[DFT-LDA] monoclinic RbTlIn₂Cl₄ (space group P2/m, no. 10) (remark: doubtful): hole mass (harmonic mean over directions) = 0.418 m_e
[r2SCAN+SOC] trigonal Ge₂NiCl₆ (space group P3̄, no. 147): hole mass (harmonic mean over directions) = 2.271 m_e, largest spin moment on one atom = 1.598 μB, largest orbital moment on one atom, in size = 0.084 μB
[GGA-PBEsol] tetragonal Be₂SnSiP₄ (space group I4̄, no. 82): hole mass (harmonic mean over directions) = 0.258 m_e, shear modulus (Hill average) = 58.55 GPa, Young's modulus (Hill average) = 143.5 GPa, elastic constant C11 = 145.1 GPa, elastic constant C12 = 58.25 GPa
[GGA-PBEsol] hexagonal KGaSi (space group P6₃/mmc, no. 194) (remark: doubtful: the gap is so narrow that the bands may be inverted): hole mass (harmonic mean over directions) = 0.146 m_e
[GGA-PBEsol] rhombohedral ordered Mg₀.₅Hg₀.₅O (space group R3̄m, no. 166): hole mass (harmonic mean over directions) = 1.297 m_e, shear modulus (Hill average) = 29.36 GPa, Young's modulus (Hill average) = 80.45 GPa, elastic constant C11 = 144.0 GPa, elastic constant C12 = 48.33 GPa
[r2SCAN meta-GGA] LiBa2AgBr6 (space group R3) (remark: doubtful): hole mass (harmonic mean over directions) = 1.600 m_e
[r2SCAN meta-GGA] monoclinic AgAl₂Te₃I (space group Cm, no. 8) (remark: doubtful): hole mass (harmonic mean over directions) = 0.648 m_e
[r2SCAN meta-GGA] Mg3ZnSi4O12 (space group C2) (remark: doubtful): hole mass (harmonic mean over directions) = 3.477 m_e
[TASK] tetragonal Na₂Mg₂PSb (space group P4mm, no. 99) (remark: doubtful): hole mass (harmonic mean over directions) = 0.570 m_e
[optB88-vdW] rhombohedral NaScIn₂Cl₆ (space group R3, no. 146) (remark: doubtful): hole mass (harmonic mean over directions) = 1.032 m_e
[r2SCAN meta-GGA] rhombohedral ScTlS₂ (space group R3̄m, no. 166): hole mass (harmonic mean over directions) = 0.337 m_e
[vdW-DF-cx] monoclinic Sr₃Ca₂ZnN₃Cl₃ (space group Cm, no. 8) (remark: doubtful): hole mass (harmonic mean over directions) = 1.446 m_e